Computed values

At the r2SCAN meta-GGA level, ZrO2 (polar orthorhombic, No. 29) doped with Sr and Mo on 6.25% and 6.25% of the cation sites respectively (σ = 0, Zr28Sr2Mo2O64 SQS (one configuration), homogeneous P reversal through P4_2/nmc) (remark: the same calculation in r2SCAN+rVV10 missed its lab check; probably an upper bound; real films switch at far lower fields) shows an intrinsic coercive field from the path's steepest slope (forward) of 7.8 MV/cm and an intrinsic coercive field from the path's steepest slope (backward) of 9.6 MV/cm.
At the DFT (PBEsol) level, polar orthorhombic (Pca21) ZrO2 with N on 1.56% of the anion sites and F on 1.56% of the anion sites (stress-free, Zr32O62NF cell, uniform polarization reversal with the polar and spacer layers swapping roles) (remark: the same calculation in r2SCAN+rVV10 missed its lab check; real films switch at far lower fields) shows an intrinsic coercive field from the path's steepest slope (forward) of 10.9 MV/cm and an intrinsic coercive field from the path's steepest slope (backward) of 7.9 MV/cm.
At the r2SCAN meta-GGA level, wz-AlN:Ca,Zr with 8.33% Ca and 8.33% Zr as percentages of all cation sites ((0001)-oriented film at -2% epitaxial strain, biaxial, one Al40Ca4Zr4N48 special quasirandom structure, uniform switching through the hexagonal layered (h-BN-type) phase) (remark: the same calculation in r2SCAN+rVV10 missed its lab check; real films switch at far lower fields) shows an intrinsic coercive field from the path's steepest slope (forward) of 41.1 MV/cm and an intrinsic coercive field from the path's steepest slope (backward) of 39.2 MV/cm.
According to DFT (PBEsol), HfO2 (polar orthorhombic, No. 29) doped with Mg and Ta on 6.25% and 12.5% of the cation sites respectively (zero external stress, one special quasi-random Hf26Ta4Mg2O64 cell, domain-wall-free switching with interchange of the spacer and polar layers) (remark: the same calculation in r2SCAN+rVV10 missed its lab check; real films switch at far lower fields) has an intrinsic coercive field from the path's steepest slope (forward) of 10.7 MV/cm and an intrinsic coercive field from the path's steepest slope (backward) of 14.8 MV/cm.